With r2SCAN, we obtain for Ga3Sn5 (Cmmm) an ωp of 9.69 eV, an RMS Fermi velocity of 13.5 ×10⁵ m/s, a ρλ of 7.46 ×10⁻¹⁶ Ω m², a smallest principal plasma frequency of 9.35 eV, a max. plasma freq. of 10.03 eV and a resistivity–mean free path product along the best axis of 7.06 ×10⁻¹⁶ Ω m².

Calculations on Ag2ZnGa (P4/mmm) with r2SCAN yield an imaginary dielectric function ε2 (interband only) at 3 eV of 8.3 and an imaginary dielectric function ε2 (interband only) at 5 eV of 2.7.

With r2SCAN, we obtain for Zr2WMn3 (R-3m) a reflectivity (450 nm) of 57 %, a reflectivity (550 nm) of 57 %, a reflectivity (633 nm) of 58 % and a reflectivity (650 nm) of 58 %.

With r2SCAN+rVV10, we obtain for NaReH2Cl8 (P-1) an electron effective mass mn* (density of states) of 7.4 m_e, a NC (300 K) of 5e+20 per cm³, an energy distance to the next-lowest conduction band with the same spin orientation of 0.70 eV, a mh* of 2.7 m_e, a DOS effective mass m*_DOS (holes) of 6.3 m_e and a valence-band effective DOS at 300 K of 3.9e+20 per cm³.

Calculations on SrMgZnIn2 (I-4m2) with r2SCAN yield a reflectivity (450 nm) of 52 %, a reflectivity (550 nm) of 61 %, a reflectivity (633 nm) of 57 % and a reflectivity (650 nm) of 57 %.

With r2SCAN + spin-orbit coupling, we obtain for Ba2Sr3As4 (P21/c) a r2SCAN band gap with spin-orbit coupling of 0.94 eV.

Calculations on NbFe4Ag (F-43m) with r2SCAN yield a ⟨V_Bader⟩(Nb) of 14.8 Å^3, a ⟨V_Bader⟩(Fe) of 12.4 Å^3 and a ⟨V_Bader⟩(Ag) of 17.0 Å^3.

Calculations on PtCu2Au (Cmmm) with r2SCAN yield a colour parameter L* of 84, an a* of 0.00, a b* of 6 and a C* (CIELAB color) of 6.

Calculations on La3NiPd2 (P21/m) with r2SCAN yield a La 5d orbital occupancy per atom of 2.2, a normalized first moment of the occupied La 5d projected density of states about EF of -2.03 eV, a La 4f orbital occupancy per atom of 0.2, a normalized first moment of the occupied La 4f projected density of states about EF of -1.96 eV, a Ni 3d orbital occupancy per atom of 8.9 and a normalized first moment of the occupied Ni 3d projected density of states about EF of -1.63 eV.

Calculations on Sr3CaNb2O9 (P21/c) with r2SCAN yield a stiffness coefficient c44 of 73.9 GPa, a stiffness coefficient c55 of 70.6 GPa, a stiffness coefficient c66 of 75.1 GPa, a stiffness coefficient c15 of 3.4 GPa, a stiffness coefficient c25 of 10.7 GPa and a stiffness coefficient c35 of 0.9 GPa.

Calculations on Li4TaVO6 (C2) with r2SCAN+U yield an absolute local spin moment on V including SOC of 1.49 μ_B.

With r2SCAN+rVV10, we obtain for C12H12FeO6 (P21/c) a volume of 9.3 Å^3/atom.

With r2SCAN, we obtain for La2Co2Ni15 (R-3m) an avg. Bader charge (La) of 1.48 e, an avg. Bader charge (Co) of 0.18 e and an avg. Bader charge (Ni) of -0.22 e.

With r2SCAN+rVV10 shifted to the HSE06 gap, we obtain for C19H15ClN2O (P-1) a refractive index in the long-wavelength limit of 1.90, a high-frequency dielectric constant of 3.63, a real part of the complex refractive index at 589 nm of 2.04, a Δn (long-wavelength limit) of 0.591, a birefringence at a wavelength of 589 nm of 0.846 and a photon energy hν at the 1 per micron onset of direct absorption of 3.02 eV.

With r2SCAN, we obtain for RbNa2PtF8 (P2/m) an electron effective mass of 15.00 m_e.

Calculations on NaTaSiO5 (C2/c) with r2SCAN yield an electron effective mass mn* (density of states) of 2.8 m_e, a NC (300 K) of 1.2e+20 per cm³, an energy separation between the two lowest conduction bands of 0.20 eV, a mh* of 4.7 m_e, a DOS effective mass m*_DOS (holes) of 11 m_e and a valence-band effective DOS at 300 K of 9.4e+20 per cm³.